Computed values

r2SCAN gives intermetallic Zr6InSn (P-6m2, hexagonal) an average interband contribution to Im(ε) in the 800–2500 nm range of 50.